Simulation summary

compound, case, theory, remark, result
cleavage of the Si–H bond in the Si(OSiH₃)₃–H cluster model of native silicon oxide by OH⁻ in aqueous solution, "associative pathway, 3 additional explicit waters, etchant concentration 1 mol/L", r2SCAN-D4/SMD//B3LYP-D4, "this method missed its lab check; in ωB97M-V/SMD it lies below a neighboring minimum, so is no barrier from that side", free energy of the H-transfer transition state TS3 relative to the isolated reactants at 25 °C 0.9 kJ/mol
the aqueous cleavage of the Si-O bond of Si(OSiH3)2F-OSiH3 (a cluster model of SiO2) by acid hydrolysis with H3O⁺, "3 further explicit waters, etchant at 1 mol/L, associative path", DLPNO-CCSD(T)/CBS//B3LYP-D4 plus ωB97M-V/SMD solvation, "this method missed its lab check; in ωB97M-V/SMD it lies below a neighboring minimum, so is no barrier from that side; probably too high, as the hydronium must stay beside the bond", Gibbs free energy change from the isolated reactants to transition state 3 (silicon–oxygen bond scission) at 25 °C 91.2 kJ/mol